Q: What does r2SCAN give for In$_2$Au$_6$Si in R$\bar{3}$m?
A: The colour CIELAB (L*) is 89, the colour CIELAB (a*) is 0.00, the colour CIELAB (b*) is 6 and the colour CIELAB (C*) is 6.

Task: estimate the r2SCAN result for InPt$_2$Y in P6$_3$/mmc.
Answer: colour CIELAB (L*) 76, colour CIELAB (a*) 1, colour CIELAB (b*) 6 and colour CIELAB (C*) 6

Task: estimate the r2SCAN result for AlTi$_2$C in R3m.
Answer: colour CIELAB (L*) 73, colour CIELAB (a*) -1, colour CIELAB (b*) 2 and colour CIELAB (C*) 2

Task: estimate the r2SCAN result for Al$_{11}$Ga$_3$ in Immm.
Answer: colour CIELAB (L*) 94, colour CIELAB (a*) -1, colour CIELAB (b*) -1 and colour CIELAB (C*) 1

Q: What does r2SCAN give for AuSrGe in P6$_3$/mmc?
A: The colour CIELAB (L*) is 78, the colour CIELAB (a*) is -2, the colour CIELAB (b*) is -3 and the colour CIELAB (C*) is 3.

Q: What does r2SCAN give for Pt$_5$Y$_4$Ca in P4/mmm?
A: The colour CIELAB (L*) is 78, the colour CIELAB (a*) is -1, the colour CIELAB (b*) is 17 and the colour CIELAB (C*) is 17.

Q: What does r2SCAN+rVV10 give for Sn$_2$TeS in R$\bar{3}$m?
A: The colour CIELAB (L*) is 86, the colour CIELAB (a*) is 1, the colour CIELAB (b*) is 2 and the colour CIELAB (C*) is 2.

Task: estimate the r2SCAN result for Hf$_4$CS$_5$ in C2/m.
Answer: colour CIELAB (L*) 69, colour CIELAB (a*) -2, colour CIELAB (b*) 4 and colour CIELAB (C*) 5

Task: estimate the r2SCAN result for Zr$_4$ON$_3$ in Cmmm.
Answer: colour CIELAB (L*) 92, colour CIELAB (a*) -1, colour CIELAB (b*) 6 and colour CIELAB (C*) 6

Q: What does r2SCAN give for Zr5Ge3P in P63/mcm?
A: The colour CIELAB (L*) is 77, the colour CIELAB (a*) is -1, the colour CIELAB (b*) is 5 and the colour CIELAB (C*) is 6.

Task: estimate the r2SCAN result for Zr$_2$MgYN in P4/mmm.
Answer: colour CIELAB (L*) 74, colour CIELAB (a*) -3, colour CIELAB (b*) 0.00 and colour CIELAB (C*) 3

Task: estimate the r2SCAN+rVV10 result for Hf$_2$KTe$_4$ in C2/m.
Answer: colour CIELAB (L*) 59, colour CIELAB (a*) 5, colour CIELAB (b*) 16 and colour CIELAB (C*) 17

Q: What does r2SCAN+U give for NiRhO4 in I41md?
A: The colour CIELAB (L*) is 68, the colour CIELAB (a*) is 2, the colour CIELAB (b*) is 20 and the colour CIELAB (C*) is 20.

Task: estimate the r2SCAN result for Ga$_3$In$_2$Zn$_2$ in C2/m.
Answer: colour CIELAB (L*) 95, colour CIELAB (a*) 0.00, colour CIELAB (b*) 0.00 and colour CIELAB (C*) 0.00

Q: What does r2SCAN give for TiHfCAs in P$\bar{6}$m2?
A: The colour CIELAB (L*) is 71, the colour CIELAB (a*) is -1, the colour CIELAB (b*) is 0.00 and the colour CIELAB (C*) is 1.

Q: What does r2SCAN give for Hf2Zr7 in P-62m?
A: The colour CIELAB (L*) is 82, the colour CIELAB (a*) is 0.00, the colour CIELAB (b*) is -1 and the colour CIELAB (C*) is 1.

Q: What does r2SCAN give for AuBa$_3$ in P4/mmm?
A: The colour CIELAB (L*) is 79, the colour CIELAB (a*) is -2, the colour CIELAB (b*) is 12 and the colour CIELAB (C*) is 12.

Q: What does r2SCAN give for La$_3$B$_2$N$_4$ in Immm?
A: The colour CIELAB (L*) is 53, the colour CIELAB (a*) is -2, the colour CIELAB (b*) is -3 and the colour CIELAB (C*) is 3.

Task: estimate the r2SCAN result for Ti$_5$N$_3$H$_2$ in R$\bar{3}$m.
Answer: colour CIELAB (L*) 82, colour CIELAB (a*) 0.00, colour CIELAB (b*) 2 and colour CIELAB (C*) 2

Task: estimate the r2SCAN+rVV10 result for La6SiP2Se3 in C2/m.
Answer: colour CIELAB (L*) 56, colour CIELAB (a*) -3, colour CIELAB (b*) -9 and colour CIELAB (C*) 9

Q: What does r2SCAN give for Ga$_3$Cu$_4$PdCa$_2$ in P$\bar{4}$m2?
A: The colour CIELAB (L*) is 86, the colour CIELAB (a*) is 2, the colour CIELAB (b*) is 8 and the colour CIELAB (C*) is 8.

Task: estimate the r2SCAN result for Zn$_2$AuCa$_3$ in P4/mmm.
Answer: colour CIELAB (L*) 75, colour CIELAB (a*) 16, colour CIELAB (b*) 3 and colour CIELAB (C*) 16

Task: estimate the r2SCAN result for Pd3Cu4Au2 in C2/m.
Answer: colour CIELAB (L*) 82, colour CIELAB (a*) 0.00, colour CIELAB (b*) 5 and colour CIELAB (C*) 5

Task: estimate the r2SCAN result for La2Cu3Ge in Fmmm.
Answer: colour CIELAB (L*) 78, colour CIELAB (a*) 3, colour CIELAB (b*) 11 and colour CIELAB (C*) 12